[HSE06] PdAg8 (space group I4/mmm): computed energy band gap = 0.0 eV